Computed values

- BaO3 [Aea2], (010) surface, 14.3 Å film: r2SCAN meta-GGA surface energy 0.41 J/m^2
- Ru4CuAl5 [P4/m], (101) surface, 11.0 Å film: HSE06 hybrid DFT WF 4.14 eV
- orthorhombic CuGeO3, Ag_Ge, 1 of 8 replaced: PBEsol+DMFT (remark: not the ground state) largest screened d-shell local moment in the paramagnetic phase 0.957 μB, largest instantaneous d-shell moment m_inst 0.987 μB
- ordered CdS0.875Se0.125 [Pmm2]: HSE12 theoretical width of the largest electronic gap close to E_F 2.246 eV, theoretical electronic gap between occupied and empty levels 2.246 eV
- CrGa2Sb2(010) slab [Ibam], 11.7 Å slab: r2SCAN meta-GGA (remark: doubtful) DOS spin polarization near E_F -57.50 %
- ZnWO4 [P2/c], P substituting for Zn, 1 in 8: CAM-B3LYP (remark: doubtful: differences from other cells or methods may come from unequal k-meshes, smearings or other settings) maximum local spin moment 0.453 μB
- Mg2Cd3Zn3S8 [Pm], neutral Zn-on-Cd antisite (site 1 of 3), 32-atom cell: r2SCAN meta-GGA average outward displacement of the defect's nearest neighbors -0.161 Å, maximum change in position of a host atom 0.202 Å
- AuCu2In4 [C2/m]: HSE06 hybrid DFT (remark: doubtful: it includes the strain energy of another functional's geometry) E_form -0.10 eV atom⁻¹
- ZnWN2 [P63mc]: DFT-LDA (remark: doubtful: it includes the strain energy of another functional's geometry) E_form -0.66 eV atom⁻¹
- HgTlInPbBr4 [Cm]: DFT (PBEsol) electron band mass 0.31 m_e
- Ca2PdNi3As4 [P-4m2], neutral Ni vacancy (4-fold site), 30-atom cell: BEEF-vdW electronic density of states near the Fermi level (within about 0.4 eV) 0.519 states/eV per atom
- Rb4AlIn2GaAs4O2 [P1]: HSE06 hybrid DFT mean nearest-neighbor distance d_NN(Al) 1.740 Å
- La2FeAlO6(100) slab [I4/m], 8.1 Å slab: r2SCAN meta-GGA (remark: not the ground state) electron affinity 4.01 eV
- ordered Mg0.5Zn0.5Se [Pmc21], P_Se (site 2 of 2), 1 of 16 replaced: DFT-LDA total spin moment m_s of the cell 0.936 μB, maximum local spin moment 0.501 μB
- ZrIrSn [P-62c], Au substituting for Ir (10-fold site), 1 in 12: PET-OMat-S (machine-learned potential) energy of substitution 0.45 eV
- MnHg7S8 [Fmm2], two dopants in close proximity: HSE06 hybrid DFT (remark: doubtful: it includes the strain energy of another functional's geometry) defect–defect interaction energy (negative if attractive) -0.008 eV
- AuCu4(010) slab [Immm], 5.3 Å slab: EAM (force field) surface energy 1.46 J/m^2; vs experiment: Cu0.8Au0.2 (alloy): mean surface energy 1.16 J/m² (1123 K)
- CeOsSi3(100) slab [I4mm], 6.2 Å slab: HSE06 hybrid DFT (remark: doubtful: it includes the strain energy of another functional's geometry) surface energy 1.69 J/m^2
- In2GaP3 [Cm], V_Ga^{0} (site 1 of 2), 36-atom simulation cell, with respect to the elemental phases: r²SCAN+SOC (remark: doubtful: it includes the strain energy of another functional's geometry) energy of formation 4.64 eV
- MnIr2Al3 [P4/mmm], (110) surface, 8.3 Å film: HSE12 (remark: doubtful: it includes the strain energy of another functional's geometry) surface energy 1.75 J/m^2
- Al2Ga4P5As [P1]: HSE06 hybrid DFT E_form -0.57 eV atom⁻¹
- Ir4Cu3O12 [Im-3], Mn_Cu, 1 of 6 replaced: DFT (PBEsol) (remark: doubtful) electronic density of states near the Fermi level (within about 0.4 eV) 0.729 states/eV per atom, DOS spin polarization near E_F -2.78 %
- β-tridymite SiO2 [P63/mmc]: MS2 electron band mass 0.60 m_e; vs experiment: SiO2 (amorphous): electron mass 0.5 m_e (film, tunnelling effective mass, thermally grown thin oxide, Fowler-Nordheim tunnelling)
- Mg2Zr2Cd [I4/mmm]: MACE-MPA-0 (machine-learned potential) G_Hill 28.28 GPa, VRH Young's modulus 73.60 GPa, elastic constant C11 97.10 GPa, elastic constant C12 43.58 GPa, elastic constant C13 53.52 GPa, elastic constant C33 66.60 GPa
- Sc3PdGa2(101) slab [P4/mmm], 12.6 Å slab: r2SCAN meta-GGA surface energy 1.59 J/m^2
- Y5ZrSb6(010) slab [C2/m], 19.3 Å slab: HSE06 hybrid DFT (remark: doubtful: it includes the strain energy of another functional's geometry) surface energy 1.09 J/m^2
- TiTa2Ge6(001) slab [C222], 20.2 Å slab: HSE06 hybrid DFT (remark: doubtful: it includes the strain energy of another functional's geometry) surface energy 2.18 J/m^2
- Ag3Cu2Al3 [P3m1], (11-20) surface, 5.7 Å film: HSE06 hybrid DFT (remark: doubtful) electronic density of states near the Fermi level (within about 0.2 eV) 0.213 states/eV per atom
- BiTe2 [C2/m], two-dimensional structure, 3-layer slab: r²SCAN+rVV10 ionization potential 4.64 eV
- ThP2S6(101) slab [P42/m], 11.3 Å slab: TM (remark: doubtful: it includes the strain energy of another functional's geometry) surface energy 0.34 J/m^2
- V2Ru [P-3m1], Vac_V^{0} (next to 8 V), supercell of 36 atoms: HSE06 hybrid DFT (remark: doubtful: the average over energy may be far from the value at the Fermi level itself, and can even change the other way) electronic density of states near the Fermi level (within about 0.4 eV) 0.435 states/eV per atom
- Pt4Ni5, film with its surfaces parallel to the (100) planes, film thickness ~8 Å, {110}-oriented with respect to the parent cubic axes: HSEsol (remark: doubtful: the cells may be in different spin or electronic states, so their differences needn't come from the stated change) electronic density of states near the Fermi level (within about 0.2 eV) 0.258 states/eV per atom, DOS spin polarization near E_F -18.98 %, maximum local spin moment 1.278 μB